Calculated properties

Formula  Space group  System  Method  Remark  Work function Φ [eV]
CoPS  Pmn2_1, #31  (010)-oriented surface, 17.5 Å film  LDA  -  5.4
SnTi3  Cmcm, #63  (010)-oriented surface, 5.2 Å film  r²SCAN  -  4.3
Ga2Mg4N  I4_1/amd, #141  (110)-oriented surface, 4.5 Å film  r²SCAN  -  3.8
CuRh3  R-3m, #166  (11-20)-oriented surface, 6.7 Å film  r²SCAN  -  4.6
Ta2ZrHfSi2  I4mm, #107  (100)-oriented surface, 3.8 Å film  BEEF-vdW  -  4.1
Nb2TiSi6  C222, #21  (001)-oriented surface, 19.7 Å film  r2SCAN+SOC  -  4.0
GaIr3Hf3Ge2  P-62m, #189  (10-10)-oriented surface, 5.6 Å film  PBEsol  -  4.2
RhIrBaP2  I-4m2, #119  (100)-oriented surface, 5.9 Å film  r2SCAN+SOC  doubtful: the cells may differ in a second way, such as a distortion that only some of them made, so their differences needn't come from the stated change  4.1
ZnLaAsN  R3m, #160  (11-20)-oriented surface, 5.9 Å film  r²SCAN  -  3.9
Zn2Pd2Zr  P4/mbm, #127  (101)-oriented surface, 10.6 Å film  HSE06  -  4.0
Hf2Si  -  film with its surfaces parallel to the (10-10) planes, about 12 Å thick, with Zr for the outermost Hf  r²SCAN  -  3.7
Zn4Pd2Ba3  C2/m, #12  (001)-oriented surface, 8.8 Å film  r²SCAN  -  2.7
CrLaAs2  R-3m, #166  (11-20)-oriented surface, 4.0 Å film  r2SCAN+rVV10  -  3.6
In4PAs2Sb  I-42m, #121  (100)-oriented surface, 15.4 Å film  r2SCAN+D3(BJ)  doubtful  4.6
TiCoGa2  Cmcm  (001) surface, 6.2 Å film  LDA  -  4.3
La4SrTe5  I4/mmm, #139  (100)-oriented surface, 6.8 Å film  AM05  -  2.5
ordered CoGa0.5Al0.5  -  film with its surfaces parallel to the (110) planes, about 8 Å thick, with Hf for the outermost Al  r²SCAN  -  4.3
In5Cu2Sr  C2/m, #12  (001)-oriented surface, 8.1 Å film  PBEsol  -  4.2
CuCo2Sc4  R-3m, #166  (10-11)-oriented surface, 11.2 Å film  SG4  -  3.0
CuHoAs2  P4/nmm, #129  (100)-oriented surface, 3.9 Å film  PBEsol  -  4.5
Ga4In2Te3S3  -  Te-site Bi (Bi(Te)) (next to 3 Ga) in a sheet, 1 in 9  r2SCAN+D3(BJ)  doubtful  5.5
Sc2Ni6Si  -  (0001) film, about 11 Å thick (on the ordered crystal's own axes), with Fe for the outermost Ni  r²SCAN  -  4.5
CrB-type MnB  -  (001)-oriented surface, 8.8 Å film  HSE06  -  4.4
Au3Lu  Pmmn, #59  (100)-oriented surface, 7.4 Å film  PBEsol  -  4.3